DFT results

According to PBEsol, ordered Mg0.5Cd0.5GaAlO4 (space group #44) (uniaxial strain ∥ [100]: +2%) has an electron band mass of 0.28 m_e.

At the r2SCAN+D3(BJ)-ATM level, NbSe2Br2 (space group C2/m) (+1.2% biaxial strain in the (001) plane) (remark: doubtful) shows an electron band mass of 0.58 m_e.

According to LDA, SnC3Si (space group #160) (P = 8 GPa) has an electron band mass of 0.24 m_e.

According to PBEsol, scandium niobate (ScNbO4) (space group #65) (+2.4% biaxial (010) strain at constant perpendicular cell length) has an electron band mass of 0.84 m_e.

According to r2SCAN+rVV10, CdSnS2 (space group #160) (uniaxial strain ∥ [1-100]: +0.75%) has an electron band mass of 0.40 m_e.

At the PBEsol level, CsBaBr3 (space group Pnma) (on the lattice of CsPbBr3) shows an electron band mass of 0.77 m_e.

At the rVV10 level, ScGe2SbS5 (space group #156) (remark: doubtful) shows an electron band mass of 0.74 m_e.

According to LDA, ordered AlSe0.25S0.75 (space group #156) has an electron band mass of 0.49 m_e.

At the LDA level, ScYAl2O6 (space group #164) (P = 10 GPa) (remark: doubtful) shows an electron band mass of 1.08 m_e.

At the r2SCAN level, BaMg2P2 (space group P-3m1) (+0.75% biaxial strain in the (0001) plane) shows an electron band mass of 0.40 m_e.

At the LDA level, copper(I) tetrabromoaluminate (CuAlBr4) (space group #65) (remark: doubtful: the gap is so narrow that the bands may be inverted) shows an electron band mass of 0.28 m_e.

At the LDA+U level, BaZrO3 (space group I4/m) shows an electron band mass of 2.60 m_e.

At the PBEsol level, Cs2Pb2Cl3Br3 (space group P-4m2) shows an electron band mass of 0.25 m_e.

At the mBJ level, MnGeO4 (space group #65) (remark: not the ground state) shows an electron band mass of 0.74 m_e.

At the LDA level, BaHgO2 (space group #166) (under uniaxial strain of +2.4% in the [1-100] direction, other dimensions fixed) shows an electron band mass of 0.54 m_e.

According to PBEsol, Y2SiGeO7 (space group #8) (uniaxial strain ∥ [010]: -2%) has an electron band mass of 0.47 m_e.

At the r2SCAN level, NaBiS2 (space group I41/amd) (+1% biaxial strain in the (001) plane) shows an electron band mass of 0.16 m_e.

According to PBE, ordered Ge2.5Si0.5N4 (space group #166) (-3% isotropic strain within the (0001) plane) has an electron band mass of 0.39 m_e.

According to PBE, ferroelectric lithium tantalate (+1.2% isotropic strain within the (0001) plane) (remark: doubtful) has an electron band mass of 1.00 m_e.

According to PBE, MgGeZnO3 (space group #156) (at the lattice parameters of MgCdZnO3) has an electron band mass of 0.48 m_e.

At the PBE level, ScGe2SbSe5 (space group #156) (remark: doubtful) shows an electron band mass of 0.58 m_e.

Measurements on unstrained SiC (phase not stated) find an electron mass of 0.6 m_e. According to PBEsol, SiC (space group P3m1) (+2% uniaxial strain along [0001]) has an electron band mass of 0.35 m_e.

According to LDA+U, ordered Ta0.5Nb0.5VO5 (space group #38) (+3% isotropic strain within the (001) plane) has an electron band mass of 1.20 m_e.

According to PBEsol, Pb3ZrTi2O9 (space group Cmm2) (remark: doubtful) has an electron band mass of 0.92 m_e.